First-principles data

* Ti2NbHfC4 (space group Cmmm): optB88-vdW formation energy -0.9 eV per atom
* Mg3BeS4 (space group P-43m): PBEsol formation energy -1.3 eV per atom
* Bi3InSb4O12 (space group P1): r2SCAN+D4 (remark: doubtful: it includes the strain energy of another functional's geometry) formation energy -1.4 eV per atom
* YCaTeSe (space group R3m): r2SCAN-L (remark: doubtful: it includes the strain energy of another functional's geometry) formation energy -1.8 eV per atom
* BAl2P2As (space group P3m1): HSE06 (remark: doubtful: it includes the strain energy of another functional's geometry) formation energy -0.3 eV per atom
* ordered SnSe0.75S0.25 (space group Cm): rVV10 formation energy -0.5 eV per atom
* InCuRh2B (space group P4/mmm): MACE-MPA-0 (machine-learned potential) formation energy -0.3 eV per atom
* Pt3PdFe4 (space group I4/mmm): r2SCAN+rVV10 formation energy -0.3 eV per atom
* Ba2N2I (space group C2/c): PET-OMat-S (machine-learned potential) formation energy -1.1 eV per atom
* SnPb4Te5 (space group I4/mmm): MACE-MPA-0 (machine-learned potential) formation energy -0.4 eV per atom
* ZnAg2MgBa (space group Imm2): optB88-vdW formation energy -0.3 eV per atom
* Al2Ta3Ti3C4 (space group P-3m1): optB86b-vdW formation energy -0.7 eV per atom
* Y4ScInSb6 (space group Cm): vdW-DF-cx (remark: doubtful: it includes the strain energy of another functional's geometry) formation energy -0.6 eV per atom
* Ag2SrGeP (space group I4mm): PBEsol formation energy -0.5 eV per atom
* ScCdAsSe (space group R3m): PET-OMat-S (machine-learned potential) formation energy -0.8 eV per atom
* TiBaO3 (space group P2_1/m): PBEsol formation energy -3.2 eV per atom; vs experiment: TiBaO3 (P4mm): formation enthalpy -394.8 kcal/mol
* Al2GaAuCa (space group I4mm): SCAN+rVV10 formation energy -0.7 eV per atom
* Al2Sn4O11 (space group P-1): SCAN+rVV10 formation energy -2.2 eV per atom
* NaAlSiSe4 (space group I-4): PET-OMat-S (machine-learned potential) formation energy -0.8 eV per atom
* Pb4SnSe2Te3 (space group R3m): PBEsol formation energy -0.4 eV per atom
* Co2SbAsS2 (space group P21): r²SCAN formation energy -0.4 eV per atom
* HfSrO3 (space group R-3c): WC formation energy -3.7 eV per atom; vs experiment: HfSrO3 (Pnma): formation enthalpy -426.26 kcal/mol (298 K)
* SnPb2Mg2S5 (space group R3m): MACE-MPA-0 (machine-learned potential) formation energy -0.8 eV per atom
* Sn3AgLa2 (space group Cm): r²SCAN formation energy -0.7 eV per atom